DFT results

Pd5GeP (P4/mmm)
functional: r2SCAN
G-modulus: 46.8 GPa
modulus of elasticity: 129 GPa
Poisson ratio (ν): 0.38
density ρ: 10.1 g/cc
bulk modulus: 175 GPa
A^U: 0.49

BaB12H12 (barium dodecahydro-closo-dodecaborate) (P31c)
functional: r2SCAN
pressure coefficient of the band gap dE_g/dP: 70.9 meV/GPa
calculated volumetric deformation potential of the energy gap: -1.29 eV
calculated aV (lowest direct gap): -1.34 eV
bulk modulus: 18.2 GPa

anilite Cu7S4
functional: r2SCAN
R(450 nm): 35 %
R(550 nm): 30 %
R(633 nm): 27 %
R(650 nm): 26 %

Pd3Pt2Ag (P4/mmm)
functional: r2SCAN
relative change in magnetic moment per unit volumetric strain, (dM/M)/(dV/V): 3.91
bulk modulus: 188 GPa

Ca2PdGa (R3m)
functional: r2SCAN+rVV10
interband ε2 at 3 eV: 2.9
interband ε2 at 5 eV: 3.6

Zr2TiTe4 (C2/m)
functional: r2SCAN+rVV10
magnetization M: 0.00 μB/atom

CuAuSe3S (P21/m)
functional: r2SCAN
average QTAIM charge of Cu: 0.47 e
average QTAIM charge of Au: 0.15 e
average QTAIM charge of Se: -0.11 e
average QTAIM charge of S: -0.31 e

LaRhF7 (P21/c)
functional: HSE06
calculated energy gap: 2.39 eV

Y2CuAl (Amm2)
functional: r2SCAN
atomic volume: 23.4 Å^3/atom

Mn(SO4)(OH)·2H2O (P21/c)
functional: r2SCAN+U+rVV10
average Bader volume of Mn: 7.9 Å³
average Bader volume of H: 1.6 Å³
average Bader volume of S: 3.4 Å³
average Bader volume of O: 15.3 Å³

La8Sb5Se (I-4)
functional: r2SCAN+rVV10
ρ × λ (worst axis): 31.9 ×10⁻¹⁶ Ω m²

EuAg2Te2 (P-3m1)
functional: r2SCAN+rVV10
hole eff. mass (ab plane): 1.2 m0
m*h,∥c: 1.7 m0